DFT results

[LAK] GaIn₂Sc₅N₈ in Cm, uniaxial [100] strain of +1.5%, laterally clamped: effective mass of electrons = 0.48 mₑ
[DFT (PBEsol)] Al₃PAsBi in Imm2: effective mass of electrons = 0.11 mₑ
[WC] PbSrSn2O6 in P4/mmm: effective mass of electrons = 0.21 mₑ
[DFT-LDA] IrPS in Pmn2₁: effective mass of electrons = 0.42 mₑ
[r2SCAN meta-GGA] Zn₃Cd₄MgO₈ in Pm, uniaxial [001] strain of +2.4%, laterally clamped: effective mass of electrons = 0.14 mₑ
[rSCAN] GaPO4 in I-4, +1.2% uniaxial strain along [110]: effective mass of electrons = 0.55 mₑ
[DFT-LDA] GaAl6N7 in R3m, +1.5% biaxial strain in the (0001) plane: effective mass of electrons = 0.38 mₑ
[DFT (PBE)] TaLuO₄ in Pmn2₁, lattice parameters set to ScTaO₄ values: effective mass of electrons = 1.04 mₑ
[DFT (PBEsol)] Cd₃BeS₂Se₂ in P3m1, under biaxial strain of +1% in the (11-20) plane: effective mass of electrons = 0.12 mₑ
[WC] Pb2SnTiO6 in R3m: effective mass of electrons = 0.35 mₑ
[LAK] Mg3ZnS4 in C2/m, +2.4% biaxial strain in the (010) plane: effective mass of electrons = 0.37 mₑ
[rVV10] CuH₄VO₄ in P-1 (remark: doubtful: the gap is so narrow that the bands may be inverted): effective mass of electrons = 4.43 mₑ
[optB88-vdW] Zr₃Se₂S₄ in P-1, under biaxial strain of +1% in the (001) plane (remark: doubtful): effective mass of electrons = 0.64 mₑ
[DFT (PBEsol)] alpha-Si₃N₄, uniaxial [0001] strain of -1.5%, laterally clamped: effective mass of electrons = 0.67 mₑ; vs expt.: Si3N4 (amorphous): electron mass 0.5 m_e (film, approximate value)
[DFT (PBE)] PbSe, 2D sheet, ε_biax = +1.2% in plane: effective mass of electrons = 0.13 mₑ
[DFT (PBE)] VNbTa₂O₁₀ in Pm, under biaxial strain of +1% in the (100) plane (remark: doubtful): effective mass of electrons = 3.23 mₑ